Calculated properties

Ti$_{2}$CBr$_{2}$ (P$\bar{3}$m1, No. 164); r2SCAN+rVV10; width of the clear window above the lowest plasmon 0.00 eV; width of the hyperbolic range of photon energy 0.71 eV; chroma C* 9; lightness L* 57; redness a* 7; yellowness b* 6